Calculated properties

| Compound | Case | Functional | Result |
|---|---|---|---|
| intermediate in the aqueous oxidation of the Si-Si bond of SiH2(OH)-SiH2BH3⁻ (a cluster model of boron-doped silicon) by peracetic acid | 3 further explicit waters, etchant at 1 mol/L, multistep oxidation; at this point: adduct | B3LYP-D4/C-PCM | r(Si–Si_leaving) 2.361 Å |
| second transition state in the aqueous cleavage of the Si-Si bond of SiH(NH2)2-SiH3 (a cluster model of silicon-rich nitride) by OH⁻ | 3 further explicit waters, etchant at 1 mol/L, associative path; at this point: Si-Si breaks | B3LYP-D4/C-PCM | r(Si–Si_leaving) 3.112 Å; imaginary frequency (absolute value) 120 cm-1 |
| first intermediate in the aqueous cleavage of the Si-Si bond of SiF3-SiH3 (a cluster model of silicon) by F⁻ | 3 further explicit waters, etchant at 1 mol/L, associative path; at this point: adduct | B3LYP-D4/C-PCM | r(Si–Si_leaving) 2.346 Å |
| intermediate in the aqueous cleavage of the Si-Si bond of SiH2(SiH3)-SiH3 (a cluster model of silicon) by water (helped by F⁻) | 3 further explicit waters, etchant at 1 mol/L, direct path with no adduct; at this point: with the bond broken and a new group on the center | B3LYP-D4/C-PCM | r(Si–Si_leaving) 4.083 Å; Si–O bond distance (new bond) 1.665 Å; angle between the newly bound group and the leaving group at the reaction center 48 degrees |
| first transition state in the aqueous cleavage of the Si-Si bond of SiH2(OH)-Si(OH)3 (a cluster model of silicon) by HF2⁻ | 3 further explicit waters, etchant at 1 mol/L, associative path; at this point: Si-F forms and H transfer | B3LYP-D4/C-PCM | r(Si–Si_leaving) 2.352 Å; imaginary frequency (absolute value) 66 cm-1; r(Si–F, forming) 2.733 Å; bond angle between the attacking and departing groups 74 degrees |
| second transition state in the aqueous oxidation of the Si-Si bond of Si(SiH3)2F-SiH3 (a cluster model of silicon) by H2O2 | 3 further explicit waters, etchant at 1 mol/L, multistep oxidation; at this point: Si-O forms, Si-Si breaks, O-O breaks and H transfer | B3LYP-D4/C-PCM | r(Si–Si_leaving) 2.460 Å; imaginary frequency (absolute value) 148 cm-1 |
| Si(GeH3)2(OH)–SiH3 in an aqueous environment | before any attack on the bond shown by the dash | B3LYP-D4/C-PCM | r(Si–Si_leaving) 2.346 Å |
| the first transition state in the aqueous oxidation of the Si-Si bond of Si(OH)-Si under the dimer of a nine-atom cage cut from Si(100) and capped with H (a cluster model of silicon) by H2O2 | 3 further explicit waters, etchant at 1 mol/L, multistep oxidation; at this point: Si-O forms and H transfer | B3LYP-D4/C-PCM | r(Si–Si_leaving) 2.453 Å; imaginary frequency (absolute value) 237 cm-1; r(Si–O, forming) 2.019 Å; bond angle between the attacking and departing groups 177 degrees |
| first transition state in the aqueous oxidation of the Si-Si bond of SiF-Si under the dimer of a nine-atom cage cut from Si(100) and capped with H (a cluster model of silicon) by HO2⁻ | 3 further explicit waters, etchant at 1 mol/L, multistep oxidation; at this point: Si-O forms | B3LYP-D4/C-PCM | r(Si–Si_leaving) 2.349 Å; imaginary frequency (absolute value) 70 cm-1; r(Si–O, forming) 2.524 Å; bond angle between the attacking and departing groups 74 degrees |
| gas-phase oxidative addition Ru(CH3)Cp(CO) + Si2H6 → Ru(SiH3)2(CH3)Cp(CO) | - | ωB97X-D3(BJ) | cleaved Si-Si bond distance in the product 4.28 Å; Mayer bond order of the broken Si–Si bond in the product 0.00; product Ru-Si bond length (bond formed by the reaction) 2.38 Å; Mayer bond order between the newly bonded Ru and Si atoms in the product 0.78; net atomic charge of Ru in the product from Hirshfeld population analysis 0.27 e |
| the third transition state in the aqueous cleavage of the Si-Si bond of SiH2(OH)-Si(GeH3)3 (a cluster model of SiGe) by OH⁻ | 3 further explicit waters, etchant at 1 mol/L, associative path; at this point: H transfer | B3LYP-D4/C-PCM | r(Si–Si_leaving) 4.043 Å; imaginary frequency (absolute value) 1535 cm-1 |
| first transition state in the aqueous cleavage of the Si-Si bond of Si(SiH3)F2-SiH3 (a cluster model of silicon) by HF | 4 further explicit waters, etchant at 1 mol/L, associative path; at this point: Si-F forms and H transfer | B3LYP-D4/C-PCM | r(Si–Si_leaving) 2.347 Å; imaginary frequency (absolute value) 105 cm-1; r(Si–F, forming) 2.489 Å; bond angle between the attacking and departing groups 74 degrees |